compound, symmetry, system, theory, remark, result
adsorbate-free Ru(0001) compared to AlN(0001) with its top-layer Al atoms fully covered by NH₂ and NH₃ in a 3:1 ratio, -, "initial uptake of tricarbonyl(trimethylenemethane)ruthenium after the inhibitor acetylacetone (enol) (100 Pa; a layer with a one-molecule gap in each cell wherever it stays), under 10 Pa of precursor", transition-state theory on rev-vdW-DF2//r2SCAN+rVV10 (no better than guessing on published processes), "this method missed its lab check on sticking probabilities; first steps on ideal surfaces, not a film's selectivity; this approach missed its lab check on selectivity; uptake on AlN may be too low; uptake on Ru(0001) is rough", log10 of the relative uptake rate on Ru(0001) versus AlN at 150 °C 19.3; log10 of the relative uptake rate on Ru(0001) versus AlN at 250 °C 15.4; log10 of the relative uptake rate on Ru(0001) versus AlN at 350 °C 12.8
Pd2B, Pnnm, -, optB88-vdW//rev-vdW-DF2, not checked against measurements; counts from a falsely ferromagnetic state of an element, "Gibbs energy of formation, harmonic approximation, 200 °C -0.264 eV/atom; Gibbs energy of formation, harmonic approximation, 300 °C -0.267 eV/atom; Gibbs energy of formation, harmonic approximation, 400 °C -0.271 eV/atom"
bare monoclinic HfO2(001), -, "C atom (in CH3O; bonded to 3 H and O) of reacted MeOH (split into CH3O (on Hf) and H (on O)), coverage 0.95 per nm²", HSE06 ΔSCF on r2SCAN+rVV10 geometries, "not checked against measurements; the surface is metastable, as it has a lower form; other products may be lower", binding-energy shift of the C 1s XPS peak relative to C attached to 3 H and one O in gaseous methyl alcohol -0.73 eV
neutral loss of OH on electron ionization of gaseous GaH₂(OH) (products: GaH₂⁺ + OH + 2 e⁻), -, -, PBE0-D3(BJ)//ωB97X-D3(BJ), not checked against measurements, thermochemical threshold at 0 K 11.48 eV
Al(CH3)F2 adsorbed on Al-terminated γ-TiAl(110), -, -, rev-vdW-DF2, this method missed its lab check on binding energies, "ΔG of adsorption at 200 °C and a pressure of 10 Pa, harmonic adsorbate model -0.57 eV; ΔG of adsorption at 300 °C and a pressure of 10 Pa, harmonic adsorbate model -0.31 eV; ΔG of adsorption at 400 °C and a pressure of 10 Pa, harmonic adsorbate model -0.05 eV"
gas-phase reaction SiH3Me + NH3 → SiH2Me(NH2) + H2, -, -, PBE0-D3(BJ), -, "imaginary frequency of the transition state (absolute value) 1295 cm-1; breaking N-H bond length in the transition state 1.185 Å; breaking Si-H bond length in the transition state 1.907 Å; H-H distance of the forming bond at the TS 1.178 Å; dTS(Si-N), forming bond 1.884 Å"
the gas-phase dissociative electron attachment e⁻ + ZnH(NHtBu) → Zn(NHtBu) + H⁻, -, -, ωB97M-V//ωB97X-D3(BJ), not checked against measurements, thermochemical threshold at 0 K 2.77 eV
amorphous phase of In-Ga-Zn-O with 3:1:1 cation stoichiometry, -, "Zn atom (bonded to 5 O at 1.92 to 2.35 Å), defect-free quenched configuration #2", LAK on r2SCAN geometries, such values missed their lab check; a learned potential made the glass, C_Q (e²qQ/h) of ⁶⁷Zn -25.1 MHz